Simulation summary

Task: estimate the PBEsol+D3 result for CdZnTe₂ (P3m1).
Answer: C13 36.85 GPa, C33 88.96 GPa, C44 14.27 GPa, Poisson's ratio (Voigt–Reuss–Hill average) 0.357, speed of sound (longitudinal, polycrystalline) 3.535 km/s and polycrystalline transverse sound velocity 1.666 km/s

Task: estimate the optB88-vdW result for K₂HgBiF₆ (Fm3̄m) (same cell size and shape as Rb₂HgBiF₆).
Answer: density of states at the Fermi level 0.331 states/eV per atom